Calculated properties

Calculations on the band of the O-H stretch of hydrogen-bonded OH bonded to three Al (the higher in wavenumber of 2 such; one mode per cell) at the reacting site after the step O-H* + HfCl4 → O-HfCl3* + HCl on OH-terminated α-Al2O3(1-102) with 4.1 terminal OH nm⁻² and 4.1 bridging OH nm⁻² (cell covering 1.2 square nanometres) with r2SCAN+rVV10 (remark: not checked against measurements; the product may have lower forms) yield an infrared band strength per cell for out-of-plane polarisation of 99 km/mol.
With r2SCAN ΔSCF on r2SCAN+rVV10 geometries, we obtain for a Cl atom (bonded to 3 Ir of the surface) of the adsorbed product of the step MoCl5 → MoCl4* + Cl* on Ir(111) (clean surface) (adsorption density 0.98 nm⁻²) (remark: its lab check passed, but had no case like this; the product may have lower forms) a Cl 2p3/2 BE (vs. EF, one-point calibration to experiment) of 198.66 eV.
Calculations on Ta on Ga's site in β-Ga2O3 (space group C2/m) (charge +1, spin 1/2, on the Ga site with 6 O at a mean 2.00 Å, about Cs symmetry, nucleus: Ga with 4 O at 1.83 to 1.85 Å, 3.34 Å from the atom with the most spin, mean of 2 alike) with r2SCAN on HSE06 geometries (remark: sensitive to the k-mesh) yield a CQ(⁶⁹Ga) of 16.4 MHz and a spin-up minus spin-down electron count in the atom's Voronoi cell of 0.004 electrons.
With DD-PBE0 on HSE06 geometries, we obtain for Mg at the Hf position neighboring a Cu interstitial defect in monoclinic hafnium oxide (space group P21/c) (charge 0, spin 1/2, about C1 symmetry, nucleus: Cu with 4 O at 1.90 to 1.95 Å, 1 Mg at 2.46 Å and 1 Hf at 2.65 Å, part of the defect and with the most spin) a spin-up minus spin-down electron count in the atom's Voronoi cell of 0.649 electrons.